HSE06-D3(BJ)//r2SCAN+rVV10 gives the reaction C-H* + RuO4 → C-(RuO4·H)* at a full inhibitor layer of butyl(dimethylamino)dimethylsilane (bound by SiMe2(nBu)(NMe2) + H* → SiC6H15* + C2H7N; 0.7 per nm²) on methylated a-SiO₂ representing SiOCH, with surface densities of 2.8 nm⁻² for Si-CH₃ and 1.4 nm⁻² for OH (1.45 nm² cell) (remark: not checked against measurements; one patch of a glass that a learned potential made; the slab may have a lower form) an energy of the transition state with respect to the separated reactants of 0.80 eV, an E_TS − E_IS, with the adsorbed state as initial state (IS) of 1.31 eV, an inhibitor-induced shift in transition-state energy (inhibited minus uninhibited surface, each at its best site) of 0.20 eV and a reaction energy before product desorption, relative to the separated reactants of -1.56 eV.

rev-vdW-DF2//r2SCAN+rVV10 predicts that the reaction [C2H3O2]* + Mo(cht)(CO)3 → [C2H3O2]Mo(cht)(CO)2* + CO (Mo(cht)(CO)3 = tricarbonyl(cycloheptatriene)molybdenum) at a full inhibitor layer of acetic acid (bound by AcOH + NH2* → C2H3O2* + NH3; 4.3 per nm²) on a-Si₃N₄ with 4.3 NH₂/nm² and 4.3 NH/nm² (1.16 nm² cell) (remark: not checked against measurements; an unconfirmed saddle; its edge-sharing tetrahedra may be unusually reactive; one patch of a glass that a learned potential made; the slab has a lower form) has an energy of the transition state with respect to the separated reactants of 1.08 eV and an E_TS − E_IS, with the adsorbed state as initial state (IS) of 1.84 eV.

optB88-vdW//r2SCAN+rVV10 gives the reaction CoCp(CO)2 → C7H4CoO2* + H* (by C-H scission; CoCp(CO)2 = dicarbonyl(cyclopentadienyl)cobalt) at a full inhibitor layer of butanethiol (bound by BuSH → C4H9S* + ½ H2; 5.7 per nm²) on bare Ru(0001) (1.57 nm² cell) (remark: not checked against measurements; a higher saddle may lie on the way; an unconfirmed saddle; the inhibitors move aside, over an unknown barrier) an energy of the transition state with respect to the separated reactants of 2.72 eV, an E_TS − E_IS, with the adsorbed state as initial state (IS) of 3.24 eV and an inhibitor-induced shift in transition-state energy (inhibited minus uninhibited surface, each at its best site) of 5.14 eV.